Computed values

Within PBEsol, orthorhombic yttrium gallium arsenide (Y4GaAs5) (Imm2) is found to have a formation energy of -0.76 eV atom⁻¹.
Within PBEsol, orthorhombic ZnPb3Se2Te2 (Amm2) is found to have a formation energy of -0.39 eV atom⁻¹.
In3GaAs2Sb2 (Cm) was studied in LDA, where its formation energy equals -0.14 eV atom⁻¹.
Within PET-OMAD-S (machine-learned potential), hexagonal niobium tungsten aluminum carbide (Nb2WAlC2) (P63mc) is found to have a formation energy of -0.42 eV atom⁻¹.
tetragonal barium magnesium gallium silicide (BaMg4Ga2Si) (P4/mmm) was studied in HSE06, where its formation energy equals -0.28 eV atom⁻¹.
Within MACE-MPA-0 (machine-learned potential), rhombohedral In2Ga3AsBi4 (R3m) is found to have a formation energy of 0.01 eV atom⁻¹.
rhombohedral Cu3AsSe3S (R3m) was studied in LDA, where its formation energy equals -0.18 eV atom⁻¹.
trigonal indium gallium arsenide (In3Ga5As8) (P3m1) was studied in LDA (remark: doubtful: it includes the strain energy of another functional's geometry), where its formation energy equals -0.23 eV atom⁻¹.